Calculated properties

Calculations on the band of the umbrella of CH3 bonded to Ga (2 modes per cell) at the reacting site after the step O-SiMe3* + GaMe3 → O-GaMe2* + SiMe4 (earlier: SiMe3(NMe2) binds at O-H and loses NMe2 as HNMe2) on Q³ α-cristobalite SiO2(101) surface (4.9 SiOH nm⁻²) (simulation cell of 1.6 nm²) with DFT-PBEsol (remark: not checked against measurements; the product may have lower forms; rough, from few k-points) yield a total in-plane IR intensity per cell (both components added) of 14 km/mol.